First-principles data

At the HSE06 on r2SCAN geometries level, the 108 O atoms in a-In-Ga-O (cation ratio In:Ga = 2:1) (pristine structure from quench run 8) (remark: such values missed their lab check; a learned potential made the glass) shows an average magnitude of the ¹⁷O quadrupole coupling constant C_Q over all O atoms of 3.55 MHz, an average absolute nuclear quadrupole coupling constant (C_Q) of ¹⁷O for the 43 sites with 3-fold metal coordination of 4.88 MHz and an average absolute nuclear quadrupole coupling constant (C_Q) of ¹⁷O for the 64 sites with 4-fold metal coordination of 2.69 MHz.